Calculated properties

Task: estimate the transition-state theory on optB88-vdW//r2SCAN+rVV10 result for Mo(CO)6 adsorbed on a full inhibitor layer of pyrrole (bound by pyrrole → C4H4N* + ½ H2; 3.9 per nm²) on clean (100)-oriented TiN surface (1.78 nm² cell, gas at 10 Pa) (remark: not checked against measurements; the inhibitors move aside, over an unknown barrier; with estimated vibrations).
Answer: log10 of the fractional coverage of physisorbed or chemisorbed intact molecules in equilibrium with the gas at 250 °C, not counting reactions -7.9

Task: estimate the transition-state theory on optB88-vdW//r2SCAN+rVV10 result for (1-ethyl-1,4-cyclohexadiene)(ethylbenzene)ruthenium adsorbed on a full inhibitor layer of acetic acid (bound by AcOH → C2H3O2* + ½ H2; 6.7 per nm²) on bare (111) face of copper (1.48 nm² cell, gas at 10 Pa) (remark: not checked against measurements; with estimated vibrations).
Answer: log10 of the fractional coverage of physisorbed or chemisorbed intact molecules in equilibrium with the gas at 250 °C, not counting reactions -8.6

Q: What does transition-state theory on HSE06-D3(BJ)//r2SCAN+rVV10 give for H2O adsorbed on a full inhibitor layer of butyltrihydroxysilane (bound by Si(nBu)(OH)3 + OH* → SiC4H11O3* + H2O; 4.2 per nm²) on amorphous HfO2 film surface with an areal OH density of 6.7/nm² (1.19 nm² cell, gas at 10 Pa) (remark: r2SCAN+rVV10 missed its lab check on layers' densities and losses; one patch of a glass that a learned potential made; the reference surface relaxed to a lower form)?
A: The log10 of the fractional coverage of physisorbed or chemisorbed intact molecules in equilibrium with the gas at 250 °C, not counting reactions is -5.4.

Task: estimate the transition-state theory on rev-vdW-DF2//r2SCAN+rVV10 result for methoxo(methyl)bis(methylcyclopentadienyl)hafnium adsorbed on a full inhibitor layer of aniline (bound by aniline → C6H6N* + ½ H2; 2.7 per nm²) on bare (110) face of tungsten (1.48 nm² cell, gas at 10 Pa) (remark: not checked against measurements; with estimated vibrations).
Answer: log10 of the fractional coverage of physisorbed or chemisorbed intact molecules in equilibrium with the gas at 250 °C, not counting reactions -7.5

Q: What does transition-state theory on optB88-vdW//r2SCAN+rVV10 give for H2 adsorbed on a full inhibitor layer of CF3COOH (bound by CF3COOH → C2O2F3* + ½ H2; 6.3 per nm²) on bare Ru(0001) (1.57 nm² cell, gas at 10 Pa) (remark: r2SCAN+rVV10 missed its lab check on layers' densities and losses)?
A: The log10 of the fractional coverage of physisorbed or chemisorbed intact molecules in equilibrium with the gas at 250 °C, not counting reactions is -7.1.

Q: What does transition-state theory on HSE06-D3(BJ)//r2SCAN+rVV10 give for trihydrido(trimethylamine)aluminium adsorbed on a full inhibitor layer of (dimethylamino)trimethylsilane (bound by SiMe3(NMe2) + H* → SiC3H9* + C2H7N; 2.8 per nm²), less one molecule per cell, on amorphous SiO2 film surface with an areal OH density of 4.1/nm² (1.45 nm² cell, gas at 10 Pa) (remark: not checked against measurements; one patch of a glass that a learned potential made; the slab has a lower form; with estimated vibrations)?
A: The log10 of the fractional coverage of physisorbed or chemisorbed intact molecules in equilibrium with the gas at 250 °C, not counting reactions is -6.5.

Q: What does transition-state theory on r2SCAN+rVV10 give for Mo(CO)6 adsorbed on a full inhibitor layer of hexanethiol (bound by HexSH → C6H13S* + ½ H2; 5.9 per nm²) on bare (110) face of molybdenum (1.54 nm² cell, gas at 10 Pa) (remark: not checked against measurements; with estimated vibrations)?
A: The log10 of the fractional coverage of physisorbed or chemisorbed intact molecules in equilibrium with the gas at 250 °C, not counting reactions is -9.7.

Task: estimate the transition-state theory on HSE06-D3(BJ)//r2SCAN+rVV10 result for bis(2,4-dimethylpentadienyl)ruthenium adsorbed on amorphous Al2O3 film surface with an areal OH density of 7.2/nm² (2.22 nm² cell, gas at 10 Pa) (remark: not checked against measurements; one patch of a glass that a learned potential made; the slab has a lower form).
Answer: log10 of the fractional coverage of physisorbed or chemisorbed intact molecules in equilibrium with the gas at 250 °C, not counting reactions -2.5

Task: estimate the transition-state theory on HSE06-D3(BJ)//r2SCAN+rVV10 result for bis(ethylcyclopentadienyl)ruthenium adsorbed on a full inhibitor layer of butanethiol (bound by BuSH + OH* → C4H9S* + H2O; 4.1 per nm²) on amorphous MoO3 with 4.1 OH/nm² (model of the native oxide on Mo) (1.46 nm² cell, gas at 10 Pa) (remark: not checked against measurements; one patch of a glass that a learned potential made; with estimated vibrations).
Answer: log10 of the fractional coverage of physisorbed or chemisorbed intact molecules in equilibrium with the gas at 250 °C, not counting reactions -6.1